Computed values

| Crystal | Symmetry | Case | Functional | Remark | Result |
|---|---|---|---|---|---|
| Ca6Ni2Sn7 | C2/m, No. 12 | - | GGA-PBE | - | volume 26.5 Å³ per atom |
| RhCu3Al8 | C2 | - | SevenNet-0 (machine-learned potential) | - | shear modulus (Hill average) 5.90 GPa; Young's modulus (Hill average) 17.33 GPa |
| RuNb3O8 | R-3 | - | r²SCAN | - | volume 10.7 Å³ per atom |
| ordered Ta0.5Nb0.5P | Pc, No. 7 | biaxially strained by +2% in the (001) plane | PET-OMat-S+D3(BJ) (machine-learned potential) | without LO-TO splitting | top optical phonon 400 cm⁻¹ |